DFT results

rhombohedral CaGe3Te4 in R3m, temperature: 600, bands: hse06, carriers: holes, doping: 19 by AMSET without the carriers' screening of phonons (r2SCAN's bands fitted to HSE06's, with spin-orbit coupling) => AMSET-predicted Seebeck coefficient α at nh = 10¹⁹ cm⁻³ and T = 600 K 408 μV/K, (S²σ)_max for hole doping (AMSET, T = 600 K) 28.6 μW/(cm K²), peak thermoelectric power factor (PF) for holes along the most favorable axis calculated with AMSET at 600 K 32.6 μW/(cm K²), thermoelectric power factor (PF) anisotropy ratio, best/worst axis, with hole doping optimized for the best axis (AMSET, T = 600 K) 1.6, peak p-type ZT at 600 K with an assumed lattice thermal conductivity 0.93
monoclinic Cu2HfSe3 in C2/m, temperature: 600, bands: hse06, carriers: holes, doping: 19 by AMSET without the carriers' screening of phonons (r2SCAN's bands fitted to HSE06's, with spin-orbit coupling) => AMSET-predicted Seebeck coefficient α at nh = 10¹⁹ cm⁻³ and T = 600 K 354 μV/K, (S²σ)_max for hole doping (AMSET, T = 600 K) 12.9 μW/(cm K²), peak thermoelectric power factor (PF) for holes along the most favorable axis calculated with AMSET at 600 K 27.3 μW/(cm K²), thermoelectric power factor (PF) anisotropy ratio, best/worst axis, with hole doping optimized for the best axis (AMSET, T = 600 K) 5.5, peak p-type ZT at 600 K with an assumed lattice thermal conductivity 0.37